First-principles data

Calculations on TiO2:Sc (rutile, 2 Sc_Ti + 1 V_O in 8 f.u.) (lowest arrangement found, (101) film clamped to the lattice of SnO2, space group P1) with PBEsol (remark: not checked against measurements) yield a strain energy with respect to the stress-free structure of 50.7 meV per formula unit, an avg. in-plane stress (tensile +, compressive −) of 7.4 GPa, an in-plane strain ε_a imposed through the basal lattice constant (tensile > 0) of 2.64 % and a c-parameter misfit strain imposed on the film plane (+ tensile, − compressive) of 5.53 %.

With B2GP-PLYP-D3(BJ)//ωB97X-D3(BJ), we obtain for gaseous TiCl3 (name: titanium trichloride) a vertical IP of 8.96 eV.

Calculations on gaseous TeOF3 (name: trifluorooxotellurium) with binary-encounter-Bethe (BEB) theory on Hartree-Fock orbitals with an ωB97M-V threshold (remark: not checked against measurements) yield a total ionisation cross section σ_ion for 15 eV electrons of 0.104 Å², a total ionisation cross section σ_ion for 20 eV electrons of 0.791 Å², a total ionisation cross section σ_ion for 30 eV electrons of 3.04 Å², a total ionisation cross section σ_ion for 50 eV electrons of 5.56 Å², a total ionisation cross section σ_ion for 70 eV electrons of 6.65 Å² and a total ionisation cross section σ_ion for 100 eV electrons of 7.14 Å².

With harmonic transition-state theory on RPBE//rev-vdW-DF2, we obtain for the reaction AlH2(Cp)* → AlH2* + (Cp)* on Al-terminated RuAl(100) a log10 of the rate constant of the forward reaction in s⁻¹ at 200 °C of 5.0, a log10 of the rate constant of the forward reaction in s⁻¹ at 300 °C of 6.4, a log10 of the rate constant of the forward reaction in s⁻¹ at 400 °C of 7.3, a log10(k_rev/s⁻¹) at 300 °C, per site at unit coverages of 6.6 and a log10 of the probability of reaction per surface impingement from the gas at 300 °C of 0.0.

With r2SCAN on r2SCAN+rVV10 geometries, we obtain for one NH3 molecule in non-crystalline silicon oxycarbide containing 9 atom % C but no H (simulation cell Si42C10O64) (at one cell's bottleneck, in a ring of 9 Si, 2 C and 7 O atoms, centred 1.71 Å from the nearest atom of the undisturbed glass, closest contact N to Si 1.90 Å) (remark: not checked against measurements; the glass is a bond-switching model; for the intact gas, which may also react with the glass) a permeation activation energy E_P (maximum along the most favorable pathway through the glass, measured from the free gas) of 0.63 eV and an overall diffusion barrier along the optimal minimum-energy path (MEP) through the glass, referenced to the lowest-energy site of 1.76 eV.

Calculations on SiHCl adsorbed on Rh(111) with RPBE//rev-vdW-DF2 (remark: the same calculation in rev-vdW-DF2 missed its lab check) yield a ΔE_form with SiH4, HCl and H2 gases as the energy reference of -1.84 eV.

With ωB97M-V//ωB97X-D3(BJ), we obtain for the gas-phase dissociation SiH2(OMe) → SiH2 + OCH3 (remark: not checked against measurements) an energy required to break the bond at T = 0 K of 3.55 eV.

Calculations on tetrakis(dimethylamido)hafnium adsorbed on a full inhibitor layer of butanethiol (bound by BuSH + OH* → C4H9S* + H2O; 5.2 per nm²), less one molecule per cell, on OH-terminated amorphous InGaZnO4 (6.9 OH nm⁻²) (1.16 nm² cell) with rev-vdW-DF2//r2SCAN+rVV10 (remark: not checked against measurements; one patch of a glass that a learned potential made; the slab has a lower form) yield a molecular adsorption energy, E(surface + molecule) − E(surface) − E(molecule) of -0.49 eV.

With r2SCAN+rVV10//rev-vdW-DF2, we obtain for the reaction Ir(acac)(CO)2* + O* → Ir(CH3C(O)CC(CH3)O)(CO)2* + OH* on Ir(111) precovered with 5.0 O per nm² (1.61 nm² cell, acac: acetylacetonate) (remark: the same calculation in rev-vdW-DF2 missed its lab check on clean surfaces' barriers; the clean surface's cell may differ in width) a coverage-induced shift of the transition-state energy from its clean-surface value, both relative to the gas phase of 0.93 eV.

With B3LYP-D4/C-PCM, we obtain for the first intermediate in the aqueous cleavage of the Si-O bond of SiF2-O in the ring SiF2O(SiH2O)3 (a cluster model of SiO2) by F⁻ (3 further explicit waters, etchant at 1 mol/L, associative path; at this point: adduct) an internuclear distance of the scissile Si–O bond to the leaving group of 1.670 Å.

With ωB97M-V//PBE0-D3(BJ), we obtain for the gas-phase reaction Ru(triaz)3 → Ru(triaz)2 + triaz (triaz: 1,3-diisopropyltriazenido) (remark: not checked against measurements) a DH_298 (bond dissociation enthalpy) of 309.6 kJ mol⁻¹, a reaction free energy at 298 K and 1 bar of 233 kJ mol⁻¹, a reaction free energy at 500 K and 1 bar of 181 kJ mol⁻¹ and a reaction free energy at 700 K and 1 bar of 129 kJ mol⁻¹.

With HSE06 + Boltzmann transport with a constant mean free path, we obtain for La2Ni2In in Pbam (r2SCAN structure, axes c < a < b) (remark: the same calculation in r2SCAN missed its lab check; so anisotropic that a polycrystal's value can lie far from the mean) an apparent charge-carrier density from the modulus of the mean Hall constant at 295 K of 5.56 ×10²² cm⁻³ and a μ_H(295 K) per nm of mean free path of 0.490 cm2/V·s.